DFT results

O-for-N substitution at the Σ = 5 (310)[001] symmetric tilt GB in rock-salt-structured TiN, substituted for N where the boundary is most open, one solute atom per 0.57 nm² of grain boundary; r2SCAN (remark: not checked against measurements); solute segregation energy, referenced to a substitutional site in bulk TiN (negative values favour segregation) -0.62 eV